Calculated properties

| Formula | Symmetry | Functional | Mean atomic volume [A^3/atom] |
|---|---|---|---|
| Tl2ScAlF8 | I4/mmm | DFT (r2SCAN) | 16 |